Formula & Symmetry & Method & D(E) averaged from about 0.2 eV below to about 0.2 eV above E_F [states/eV per atom] \\
\hline
Ba2PtCuZn6 intermetallic & R-3m, no. 166 & DFT (LDA) & 0.530 \\